| Compound | Symmetry | Case | Functional | Remark | Result |
|---|---|---|---|---|---|
| SiO2 on the polar planes of SiC (4H polytype) | - | Si atom (bonded to 3 O at 1.61 to 1.65 Å and 1 Si at 2.41 Å; 1.3 Å from the defect's centre; 3.6 Å into the amorphous SiO2 from the interface at the Si face (0001) of 4H-SiC) at an O vacancy (charge 0; 2.7 Å into the amorphous SiO2 from the interface at the Si face (0001) of 4H-SiC) in a stack | r²SCAN ΔSCF on HSE06 geometries | atoms' shifts narrowly missed their lab check; one small model of the interface; the frozen core made Si's shifts 12% too large in test molecules | Si 2p binding energy shift with respect to the same atom without the defect -0.66 eV |
| atomistic model 2 of the all-amorphous SiO2-on-InGaZnO4 stack | - | Si atom (bonded to 4 O at 1.62 to 1.65 Å; 2.8 Å from the defect's centre; 1.1 Å into the amorphous SiO2 from the interface) at an O vacancy with added H (charge +1; 1.0 Å into the amorphous InGaZnO4 from the interface) in a stack | HSE06 ΔSCF | atoms' shifts narrowly missed their lab check; one small model of the interface; includes a wider rearrangement of the stack; the frozen core made Si's shifts 12% too large in test molecules | Si 2p binding energy shift with respect to the same atom without the defect 0.85 eV |
| SiO2 on (110)-oriented Si | - | Si atom (bonded to 4 Si at 2.34 to 2.36 Å; 3.8 Å from the defect's centre; 6.5 Å into the Si from the other interface) at a Si vacancy (charge -1; spin moment 1 μB; 8.6 Å into the Si from the interface) in a stack | PBEsol ΔSCF on HSE06 geometries | atoms' shifts narrowly missed their lab check; one small model of the interface; the mean of any spin-split line; the frozen core made Si's shifts 12% too large in test molecules | Si 2p binding energy shift with respect to the same atom without the defect -0.39 eV |
| HfO2/SiO2 on Si(001) | - | Si atom (bonded to 1 H at 1.50 Å, 2 O at 1.63 to 1.65 Å and 1 Si at 2.41 Å; bonded to the added H; 0.4 Å into the amorphous SiO2 from the Si/SiO2 interface at the channel's upper face) at interstitial H (charge -1; 1.4 Å into the amorphous SiO2 from the Si/SiO2 interface at the channel's upper face) in a stack | PBEsol ΔSCF on HSE06 geometries | atoms' shifts narrowly missed their lab check; one small model of the interface; the frozen core made Si's shifts 12% too large in test molecules; includes this model's interface dipole | Si 2p BE shift (zero at the mean line inside defect-free Si) 1.52 eV; silicon 2p chemical shift excluding final-state screening, referred to the average photoemission line inside the Si without the defect 0.66 eV; screening contribution to the Si 2p binding-energy shift with respect to the average inside the silicon without the defect 0.86 eV |
| TiN(001)/a-HfO2/a-SiO2/TiN(001) with 1.7 nm⁻² of excess O | - | Si atom (bonded to 3 O at 1.61 to 1.66 Å and 1 Si at 2.41 Å; 1.4 Å from the defect's centre; 5.3 Å into the amorphous SiO2 from the electrode's outer plane) at an O vacancy (4.1 Å into the amorphous SiO2 from the electrode's outer plane) in a stack | r²SCAN ΔSCF | atoms' shifts narrowly missed their lab check; one small model of the interface; the stack has a lower, rebuilt form; the shift's zero is unsure by a few tenths of an eV; the frozen core made Si's shifts 12% too large in test molecules | shift in the silicon 2p core-electron binding energy from its mean between 3 and 5.5 Å from the metal in defect-free amorphous SiO2 -0.15 eV |
| SiO2 on (001)-oriented Si0.5Ge0.5 strained to match the silicon lattice | - | Si atom (bonded to 1 O at 1.68 Å, 1 Ge at 2.41 Å and 2 Si at 2.41 to 2.58 Å; 1.4 Å from the defect's centre; 0.4 Å into the Si0.5Ge0.5 from the interface) at an O vacancy (charge 0; 0.7 Å into the amorphous SiO2 from the interface) in a stack | PBEsol ΔSCF on HSE06 geometries | atoms' shifts narrowly missed their lab check; one small model of the interface; the alloy is an ordered stand-in; the frozen core made Si's shifts 12% too large in test molecules | Si 2p binding energy shift with respect to the same atom without the defect -0.43 eV; initial-state Si 2p binding energy shift relative to the same atom in the defect-free structure -0.08 eV; ΔE_B^final(Si 2p), screening term only, vs. the same atom without the defect -0.35 eV |
| HfO2/SiO2 gate stack on Si0.75Ge0.25(001) biaxially strained to Si | - | Si atom (bonded to 2 O at 1.64 to 1.66 Å, 1 Si at 2.31 Å and 1 Ge at 2.33 Å; bonded to the added O; 0.7 Å into the Si0.75Ge0.25 from the Si0.75Ge0.25/SiO2 interface at the channel's upper face) at a Si dangling bond (backed by one Ge, one O and one Si) with added OH (charge 0; 0.2 Å into the amorphous SiO2 from the Si0.75Ge0.25/SiO2 interface at the channel's upper face) in a stack | PBEsol ΔSCF on HSE06 geometries | atoms' shifts narrowly missed their lab check; one small model of the interface; the alloy is an ordered stand-in; the frozen core made Si's shifts 12% too large in test molecules | ΔE_B(Si 2p) with respect to the mean E_B inside the Si0.75Ge0.25 without the defect 1.30 eV; initial-state contribution to the Si 2p core-level shift relative to the mean line position inside defect-free Si0.75Ge0.25 0.59 eV; final-state contribution to the Si 2p binding-energy shift relative to the mean line inside defect-free Si0.75Ge0.25 0.71 eV |
| zinc-blende InP | F-43m | C on P's site next to Si on In's site, charge 0, atom: Si with 1 C at 1.87 Å and 3 P at 2.35 Å, part of the defect | HSE06 ΔSCF on r²SCAN geometries | such values missed their lab check; one k-point can split like atoms by about 0.3 eV; the frozen core may make Si's shifts 10 to 20% too large | Si 2p core-level shift with respect to Si_In in the +1 charge state -0.41 eV |